DFT results

[PBE0-D3(BJ)/SMD//B3LYP-D4] aqueous-phase reaction of HF and CH3COOH with the silicon cluster model SiH2(SiH3)-SiH3 that breaks the Si–Si bond, extra explicit H2O: 3, etchant: 1 mol/L, preassociated, mechanism: associative (remark: this method missed its lab check; the change with temperature is unreliable): log10 of the Eyring rate per bond in s⁻¹ (80 °C, 1 mol/L of preassociated etchant) = -4.5
[r²SCAN+rVV10] aniline adsorbed on Ge(100)-(2×1), with one OH and one H on each dimer, and every OH on the same side of the row, molecularly adsorbed at 0.78 per nm²: net Bader charge on the adsorbate = 0.04 e, vacuum level shift on adsorption = -0.23 eV